Computed values

Compound & Symmetry & System & Method & Calculated energy band gap [eV] & lab value \\
\hline
ZrS & P4/nmm & (100) surface, 16.1 Å film & PBEsol & 0.0 & bulk ZrS (NaCl type, Fm-3m): band gap 0 eV (a metal, no gap) \\
LaPtAs & P-6m2 & (11-20) surface, 10.8 Å film & HSE06 & 0.0 & - \\